Simulation summary

RPBE//r²SCAN+rVV10 predicts that the reaction SiH2Cl2(g) → SiH2Cl* + Cl* (dissociative adsorption) at the two atoms of one dimer (bare Si and bare Si) on Si(001)-(2×1) with H on the surrounding sites and one Sb atom in the nearest non-bonded equivalent top-layer site (hydrogen-free antimony atom, 2.36 nm² lateral cell) (remark: not checked against measurements) has an adsorption energy before reaction (negative if bound) of 0.10 eV and an E(product) − E(separated reactants) of -1.68 eV. HSE06 ΔSCF on r²SCAN geometries gives the complex formed by an O monovacancy and a N-for-O substitution in Cu2O (Pn-3m, cubic) (charge -1, atom: O with 4 Cu at 1.84 to 1.95 Å, 3.4 Å from the defect) (remark: such values missed their lab check) an O 1s core-level binding energy shift from the defect-free crystal of -0.83 eV. PBE0-D3(BJ)//ωB97X-D3(BJ) predicts that the gas-phase protolysis IrCl(CO)3 + N2H4 → Ir(NH2NH)(CO)3 + HCl (remark: the same calculation in ωB97M-V missed its lab check on transition metals' reaction enthalpies) has an enthalpy change of the reaction at 298 K of 78.4 kJ/mol. r²SCAN with spin–orbit coupling + Boltzmann transport with a constant relaxation time predicts that Hf2Al3 (Fdd2, orthorhombic) (r2SCAN-relaxed structure, c < a < b) (remark: the same calculation in r2SCAN missed its lab check on Hall coefficients for a constant mean free path) has a low-field Hall coefficient R0 for H ∥ a at T = 295 K of 3.59 ×10⁻¹⁰ m³/C, an ordinary RH (B ∥ b, B → 0, 295 K) of 2.62 ×10⁻¹⁰ m³/C, a low-field ordinary RH (295 K, H ∥ c) of 3.90 ×10⁻¹⁰ m³/C and a directional mean of the ordinary Hall coefficient for ωcτ ≪ 1 at 295 K (RH < 0 for electrons) of 3.37 ×10⁻¹⁰ m³/C. detailed balance with unit sticking on r²SCAN+rVV10//rev-vdW-DF2 predicts that SiH3CH2CHCH2* on NiSi(010) (Ni/Si termination, cell with b < a < c) (remark: the same calculation in rev-vdW-DF2 missed its lab check on binding energies) has a desorption rate constant at 200 °C, log10(k/s⁻¹) of -13.9, a desorption rate constant at 300 °C, log10(k/s⁻¹) of -8.0 and a desorption rate constant at 400 °C, log10(k/s⁻¹) of -3.8. transition-state theory with Eckart tunneling on PW6B95-D3(BJ)//ωB97X-D3(BJ) predicts that the gas-phase reaction HfCp2Cl2 + Si(OH)(CH3)(OSiH3)2 → Hf(OSi(CH3)(OSiH3)2)CpCl2 + CpH (second reactant: a molecular model of a silanol beside a methyl; surface modeled: a low-k organosilicate) (remark: not checked against measurements) has a log10(k∞/cm³ molecule⁻¹ s⁻¹) at 100 °C of -23.9, a log10(k∞/cm³ molecule⁻¹ s⁻¹) at 200 °C of -22.6, a log10(k∞/cm³ molecule⁻¹ s⁻¹) at 300 °C of -21.7 and a log10(k∞/cm³ molecule⁻¹ s⁻¹) at 400 °C of -21.1. r²SCAN+rVV10 gives the short-circuited TaN(111)/wz-Al0.75Y0.25N(0001)/TaN(111) heterostructure with each electrode terminated by its Ta plane (8-cation-layer monodomain film, minority cations ordered in zigzag chains, sharp interfaces, NaCl-type TaN electrodes strained to the film lattice, layer index increasing in the direction of the polarization) (remark: not checked against measurements; the electrode is strained by up to 7.8%; an electrode reconstructed) a layer-resolved out-of-plane cation–anion polar shift (cation layer 7) of 0.60 Å and a layer-resolved out-of-plane cation–anion polar shift (cation layer 8) of 0.57 Å. r²SCAN+rVV10//rev-vdW-DF2 predicts that the NH3 + I → NH2 + HI reaction with all species adsorbed on Al/Rh-terminated RhAl(110) (remark: not checked against measurements) has an energy of reaction with all species adsorbed separately of 1.86 eV. LDA gives lead-doped TiO2 anatase (2 Pb in place of titanium and 2 vacant oxygen sites in 8 formula units) (lowest-energy arrangement identified, zero stress, space group P-1, ideal anatase cell setting with a ≤ b) (remark: the same calculation in PBEsol on the r2SCAN+rVV10 structure missed its lab check; the anatase cell is probably only metastable) an ε∞,aa of 5.47, a relative permittivity at optical frequencies for E ∥ b of 5.07 and an optical permittivity ε∞ along c of 5.69. r²SCAN+rVV10 gives Ti-substituted Pca2₁ Hf0.5Zr0.5O2, 6.25% of cation sites ((111) film with εxx = εyy = 0% in the film plane, one Hf15Zr15Ti2O64 SQS supercell, all polar units switched together via the tetragonal phase) an average displacement of the anions with respect to the cations of 0.565 Å and a Z* of an anion averaged over its travel of -1.96 e. RPBE//rev-vdW-DF2 predicts that CH2CO* dissociation into CH2* and CO* on Mo(110) (remark: not checked against measurements) has an energy of reaction with all species adsorbed separately of -0.13 eV. r²SCAN gives an In atom (bonded to 5 O; to 4 O without the defect; 2.91 Å from the defect) at an O vacancy holding two H (charge 0; as two H on metals; the missing O was bonded to 2 In and 1 Ga; nearest metals In at 2.0 Å, Ga at 2.0 Å, In at 2.9 Å, Ga at 3.6 Å and Ga at 3.9 Å) in amorphous InGaZnO4 (remark: not checked against measurements; a learned potential made the glass; includes a lasting rearrangement of the glass; with the core hole its sign may differ) an initial-state In 1s binding energy relative to the average for indium in the defect-free film of 0.18 eV and an initial-state contribution to the In 1s binding energy shift, referenced to the same atom with no defect present of 0.32 eV.